Simulation summary

HSE06 gives a vacancy of O next to a vacancy of Si in Si2N2O [Cmc21] (in its lowest form at each charge) (remark: not checked against measurements) a transition level above valence band (-1/-2) of 3.08 eV, a pressure coefficient of the transition level's height above the valence band (-1/-2) of 29 meV/GPa and a pressure coefficient of the transition level's depth below the conduction band (-1/-2) of 29 meV/GPa.
rev-vdW-DF2 predicts that Cu adatom on freestanding monolayer 1T-SnS$_2$ (remark: at one charge the adatom has sunk in, nearly as a split interstitial; such values missed their lab check) has a transition level above valence band (+2/+1) of -0.81 eV, a transition level below conduction band (+2/+1) of 2.29 eV and a transition level relative to the vacuum level (+2/+1) of -7.75 eV.